We ran r2SCAN+rVV10 on the (010) surface plane of Sn2CuSb3 [Cc, #9] (Sb termination above CuSnSb) and found that its outward displacement of the outermost Sb atoms relative to the slab centre is 0.06 angstrom.
When the (101) surface plane of sarcopside-type Ni3P2O8 [P2_1/c, #14] (2 O termination above P, from the bulk band edges) is calculated with r2SCAN+U, the electron affinity χ is 4.53 eV.
When the (110) surface plane of Zn2Ge3O8 [P4_332, #212] (a half layer of Ge2O4 termination above 2 O, from the bulk band edges) is calculated with HSE06, the ionization energy is 9.20 eV.
We ran r2SCAN+U on the (100) surface plane of β-MnO2 (O termination above Mn) and found that its filled surface-state level above Ev is 0.19 eV and its isotropic surface stress f (tensile positive) is 1.6 N/m.
We ran HSE06 on the (001) surface plane of La2S3O12 [C2/c, #15] (a half layer of O termination above O, from the bulk band edges) and found that its ionization energy is 8.52 eV.
When the (101) surface plane of tetragonal Ta5Si3 (Ta termination above Si) is calculated with r2SCAN, the outward displacement of the outermost Ta atoms relative to the slab centre is -0.36 angstrom.
We ran r2SCAN on the (101) surface of TiAl3-type Pd3In [I4/mmm] (ending in half a plane of Pd over Pd and In) and found that its work function Φ is 4.53 eV.
We ran r2SCAN+rVV10 on a self-trapped electron in Cu2GaAlTe4 [I-4] (remark: no self-trapped carrier was found) and found that its EST is 0.00 eV.
When Nd on Cd's site in MgCdTeSe [R3m] is calculated with HSE06 (remark: 4f levels left out), the charge-state transition level (1+/0) referenced to the VBM is 1.80 eV and the donor ionization energy (1+/0) is 0.03 eV.
When N_Se in Mg2GeSe4 [Pnma, #62] (on the 4c site with fractional coordinates (0.07, 0.25, 0.75)) is calculated with r2SCAN with HSE06 band edges (remark: further charges may be stable), the unpaired-spin count for q = 0 is 1 and the unpaired-spin count for q = -1 is 0.00.
We ran DD-RSH-CAM on Cu_i in CuYTe2 [P3m1, #156] and found that its charge-state transition level (1+/0) referenced to the VBM is 1.17 eV and its donor ionization energy (1+/0) is 0.03 eV.
We ran r2SCAN with HSE06 band edges on Sc_i in ScYO3 [Ibca, #73] (Δμ at the growth limit of lowest defect ΔHf) and found that its formation energy E_f of the defect with charge -3 for a Fermi level at the top of the valence band is 18.91 eV.